First-principles data

Hg6(PF6)Te4F3 (R3)
functional: r2SCAN
ε∞ (r2SCAN): 3.43

cesium hafnium chloride (Cs2HfCl6) (Fm-3m)
functional: r2SCAN
ε∞ (r2SCAN): 2.75

kesterite Na2ZnSnS4
functional: r2SCAN
ε∞ (r2SCAN): 4.33

TiGeO4 (I-4)
functional: r2SCAN
ε∞ (r2SCAN): 2.64

CaGa2SiO6 (P-1)
functional: r2SCAN
ε∞ (r2SCAN): 3.30

ZrOSe (Pnma)
functional: r2SCAN
ε∞ (r2SCAN): 7.60

PbFCl-type calcium hydride bromide
functional: r2SCAN
ε∞ (r2SCAN): 3.74

LaIBr2 (P21/m)
functional: r2SCAN
ε∞ (r2SCAN): 4.60

NaInSnTe4 (I-4)
functional: r2SCAN
ε∞ (r2SCAN): 7.22

LaTiTaO6 (P321)
functional: r2SCAN
ε∞ (r2SCAN): 5.00

lead carbonate (PbCO3) (R3m)
functional: r2SCAN
ε∞ (r2SCAN): 4.00

MgCd(SCN)4 (Pc)
functional: r2SCAN
ε∞ (r2SCAN): 2.69

AcI3 (Cmcm)
functional: r2SCAN
ε∞ (r2SCAN): 4.60

HgSc2O4 (Fd-3m)
functional: r2SCAN
ε∞ (r2SCAN): 4.91

tetragonal strontium tungstate
functional: r2SCAN
ε∞ (r2SCAN): 3.34

HgCdGeTe4 (I-4)
functional: r2SCAN
ε∞ (r2SCAN): 11.25

yttrium oxytelluride (Y2O2Te) (I4/mmm)
functional: r2SCAN
ε∞ (r2SCAN): 6.31

Sr2BiSbO6 (P21/c)
functional: r2SCAN
ε∞ (r2SCAN): 4.63

KAuTe (Pmma)
functional: r2SCAN
ε∞ (r2SCAN): 5.47

Be10P2Se7 (P3m1)
functional: r2SCAN
ε∞ (r2SCAN): 6.25

NaMgCl3 (R3c)
functional: r2SCAN
ε∞ (r2SCAN): 2.67

rubidium thiocyanate (RbSCN) (Cm)
functional: r2SCAN
ε∞ (r2SCAN): 2.74

RbLuSn2O6 (C2/m)
functional: r2SCAN
ε∞ (r2SCAN): 3.34

cesium tetrafluoroantimonate(III) (CsSbF4) (P21)
functional: r2SCAN
ε∞ (r2SCAN): 2.29

Cs2NaBiBr6 (I4/m)
functional: r2SCAN
ε∞ (r2SCAN): 3.36

AgCd2AlTe4 (I-42m)
functional: r2SCAN
ε∞ (r2SCAN): 7.53

TiNbO3N (P-1)
functional: r2SCAN
ε∞ (r2SCAN): 8.15

CaAl2Te4 (I-4)
functional: r2SCAN
ε∞ (r2SCAN): 6.44

cubic sodium tetraselenophosphate
functional: r2SCAN
ε∞ (r2SCAN): 4.70

Ag5PSe4Cl2 (Amm2)
functional: r2SCAN
ε∞ (r2SCAN): 6.84

LiBeSb (Pnma)
functional: r2SCAN
ε∞ (r2SCAN): 11.50

Ba2AsCl (P63/mmc)
functional: r2SCAN
ε∞ (r2SCAN): 5.24